Calculated properties

formula; symmetry; theory; result
InRb2Br3; C2/c; r2SCAN+rVV10; "magnitude of CQ(In) 126 MHz; maximum indium nuclear quadrupole resonance (NQR) frequency 21.0 MHz"
K2MgWO10P2; P4_12_12; r2SCAN meta-GGA; "magnitude of CQ(Mg) 3.48 MHz; maximum magnesium nuclear quadrupole resonance (NQR) frequency 0.963 MHz; principal component of the electric field gradient at the tungsten site 23.2 ×10²¹ V/m²; quadrupole asymmetry parameter for tungsten 0.65; principal component of the electric field gradient at the phosphorus site 3.41 ×10²¹ V/m²; quadrupole asymmetry parameter for phosphorus 0.81"
Pt2SbS4; I4_1/a; r2SCAN meta-GGA; "magnitude of CQ(S) 5.27 MHz; maximum sulfur nuclear quadrupole resonance (NQR) frequency 3.00 MHz"
VAmSr2O6; Fm-3m; r2SCAN meta-GGA; "magnitude of CQ(V) 2.73 MHz; maximum vanadium nuclear quadrupole resonance (NQR) frequency 0.584 MHz; principal component of the electric field gradient at the oxygen site 1.43 ×10²¹ V/m²; quadrupole asymmetry parameter for oxygen 0.00; magnitude of CQ(O) 0.882 MHz; maximum oxygen nuclear quadrupole resonance (NQR) frequency 0.265 MHz"
V6Ge2B; P-62m; r2SCAN meta-GGA; "magnitude of CQ(B) 0.110 MHz; maximum boron nuclear quadrupole resonance (NQR) frequency 0.055 MHz"
Cu2Na2B12O21; C2/c; r2SCAN+U; "magnitude of CQ(Cu) 87.7 MHz; maximum copper nuclear quadrupole resonance (NQR) frequency 43.9 MHz"
BaGa2Ge2; P-3m1; r2SCAN meta-GGA; "magnitude of CQ(Ga) 5.97 MHz; maximum gallium nuclear quadrupole resonance (NQR) frequency 2.98 MHz; principal component of the electric field gradient at the germanium site -3.80 ×10²¹ V/m²; quadrupole asymmetry parameter for germanium 0.00; magnitude of CQ(Ge) 18.0 MHz; maximum germanium nuclear quadrupole resonance (NQR) frequency 3.00 MHz"
RbBe2PH2; Cmcm; r2SCAN meta-GGA; "magnitude of CQ(H) 0.046 MHz; maximum hydrogen nuclear quadrupole resonance (NQR) frequency 0.039 MHz"
α-AlH3; -; r2SCAN meta-GGA; "magnitude of CQ(H) 0.093 MHz; maximum hydrogen nuclear quadrupole resonance (NQR) frequency 0.073 MHz"
Al2RhMgBa; P4/mmm; r2SCAN meta-GGA; "magnitude of CQ(Al) 22.1 MHz; maximum aluminum nuclear quadrupole resonance (NQR) frequency 6.56 MHz"
Pt9Pd2Sb; P4/mmm; r2SCAN meta-GGA; "magnitude of CQ(Sb) 31.1 MHz; maximum antimony nuclear quadrupole resonance (NQR) frequency 9.34 MHz"
TaON; I4_1md; r2SCAN meta-GGA; "magnitude of CQ(O) 1.06 MHz; maximum oxygen nuclear quadrupole resonance (NQR) frequency 0.293 MHz; principal component of the electric field gradient at the nitrogen site -2.30 ×10²¹ V/m²; quadrupole asymmetry parameter for nitrogen 0.43; magnitude of CQ(N) 1.14 MHz; maximum nitrogen nuclear quadrupole resonance (NQR) frequency 0.972 MHz"
Mn2RuC6N6; P-31m; r2SCAN meta-GGA; "magnitude of CQ(Ru) 32.6 MHz; maximum ruthenium nuclear quadrupole resonance (NQR) frequency 9.78 MHz; principal component of the electric field gradient at the carbon site -6.73 ×10²¹ V/m²; quadrupole asymmetry parameter for carbon 0.16; principal component of the electric field gradient at the nitrogen site -4.85 ×10²¹ V/m²; quadrupole asymmetry parameter for nitrogen 0.01"
InZr4MgN2; P-6m2; r2SCAN meta-GGA; "magnitude of CQ(In) 466 MHz; maximum indium nuclear quadrupole resonance (NQR) frequency 77.7 MHz; principal component of the electric field gradient at the nitrogen site -0.32 ×10²¹ V/m²; quadrupole asymmetry parameter for nitrogen 0.00; magnitude of CQ(N) 0.156 MHz; maximum nitrogen nuclear quadrupole resonance (NQR) frequency 0.117 MHz"
GaRh5Sc2; Pbam; r2SCAN meta-GGA; "magnitude of CQ(Ga) 15.9 MHz; maximum gallium nuclear quadrupole resonance (NQR) frequency 9.18 MHz"
Sn3Rh4MgSr2; P-4m2; r2SCAN meta-GGA; "magnitude of CQ(Mg) 3.22 MHz; maximum magnesium nuclear quadrupole resonance (NQR) frequency 0.967 MHz"
BaMgAu4In2; R-3m; r2SCAN meta-GGA; "magnitude of CQ(Mg) 4.33 MHz; maximum magnesium nuclear quadrupole resonance (NQR) frequency 1.30 MHz; principal component of the electric field gradient at the indium site 2.86 ×10²¹ V/m²; quadrupole asymmetry parameter for indium 0.00; magnitude of CQ(In) 53.3 MHz; maximum indium nuclear quadrupole resonance (NQR) frequency 8.89 MHz"
PmOI; P4/nmm; r2SCAN+rVV10; "magnitude of CQ(I) 91.5 MHz; maximum iodine nuclear quadrupole resonance (NQR) frequency 27.4 MHz"
CsCu2Cl3; Cmcm; r2SCAN+rVV10; "magnitude of CQ(Cu) 17.0 MHz; maximum copper nuclear quadrupole resonance (NQR) frequency 9.71 MHz"
AlGaAg2Sr; P4/nmm; r2SCAN meta-GGA; "magnitude of CQ(Ga) 18.5 MHz; maximum gallium nuclear quadrupole resonance (NQR) frequency 9.27 MHz; principal component of the electric field gradient at the aluminum site 0.03 ×10²¹ V/m²"
HfCs2Cl4F2; C2/m; r2SCAN+rVV10; "magnitude of CQ(Hf) 3019 MHz; maximum hafnium nuclear quadrupole resonance (NQR) frequency 647 MHz; principal component of the electric field gradient at the fluorine site 1.51 ×10²¹ V/m²; quadrupole asymmetry parameter for fluorine 0.29"
Al2CuNi2; C2/c; r2SCAN meta-GGA; "magnitude of CQ(Cu) 20.8 MHz; maximum copper nuclear quadrupole resonance (NQR) frequency 10.4 MHz; principal component of the electric field gradient at the aluminum site 0.99 ×10²¹ V/m²; quadrupole asymmetry parameter for aluminum 0.34; magnitude of CQ(Al) 3.51 MHz; maximum aluminum nuclear quadrupole resonance (NQR) frequency 1.03 MHz"
NbMg30CaO32; P4/mmm; r2SCAN meta-GGA; "magnitude of CQ(Nb) 64.9 MHz; maximum niobium nuclear quadrupole resonance (NQR) frequency 10.8 MHz"
NiSrAs2; Cmcm; r2SCAN meta-GGA; "magnitude of CQ(Ni) 7.09 MHz; maximum nickel nuclear quadrupole resonance (NQR) frequency 3.56 MHz"